crystal & case & method & remark & result \\
\hline
thermal ALD of CuAl2 on Al-terminated θ-CuAl2(001) from Cu(P(CH3)3)Cp, then Al(N(CH3)2)3, then H2 & doses: 10 Pa for 2 s then 100 Pa for 10 s then 100 Pa for 10 s, with 5 s purges & a mean-field microkinetic model on r²SCAN+rVV10//rev-vdW-DF2 (worse than guessing on published processes) & this model missed its lab check; the precursor already loosens a ligand as it lands; the model has no sink for the precursor's carbon, so any that stays limits growth; saturation is unsure, as dense layers rebuild the surface; growth, off the film's composition, with solid C favoured; the co-reactant alone keeps depositing its own metal & net Al deposition per ALD cycle at 200 °C 0.11 atoms/nm²; net Cu deposition per ALD cycle at 200 °C 0.29 atoms/nm² \\
thermal ALD of Al3Ti on Al-terminated Al3Ti(110) using TiBr4 followed by AlH3(N(CH3)3) & doses: 10 Pa for 2 s then 100 Pa for 10 s, with 5 s purges & a mean-field microkinetic model on r²SCAN+rVV10//rev-vdW-DF2 (worse than guessing on published processes) & this model missed its lab check; some by-products' volatility is assumed; saturation is unsure, as dense layers rebuild the surface; the cycles deposit an excess of the co-reactant's metal; the co-reactant alone keeps depositing its own metal; not yet steady & net Al deposition per ALD cycle at 100 °C 33000 atoms/nm² \\